Computed values

Calculations on LaYSc₂O₆ (Pmn2₁, No. 31) with r2SCAN+D3(BJ)-ATM yield a calculated band gap of 4.75 eV.

Calculations on CoGa₂ (Cmcm, No. 63) with r2SCAN+rVV10 yield a calculated band gap of 0.00 eV.

Calculations on a (11-20) film of KIrS2 (about 11 Å thick (on the ordered crystal's own axes)) with WC yield a calculated band gap of 0.39 eV.

With HSE06, we obtain for the (10-10) surface of HfZrSn (P-62m, No. 189) (film thickness 13.3 Å) a calculated band gap of 0.00 eV.

Calculations on the (11-20) surface of ordered Mg₀.₅Hg₀.₅Te (P3m1, No. 156) (film thickness 9.2 Å) with PBEsol yield a calculated band gap of 1.48 eV.

With HISS, we obtain for the (11-20) surface of ZnReF₆ (R-3, No. 148) (film thickness 5.2 Å) a calculated band gap of 4.63 eV.

With HSEsol, we obtain for Cr₃Al₄ (I4/mmm, No. 139) a calculated band gap of 0.00 eV.

With sX-LDA, we obtain for a two-dimensional (2D) nanosheet of Ge₃AsP₂ (C2/m, No. 12) (2 layers thick) a calculated band gap of 1.39 eV.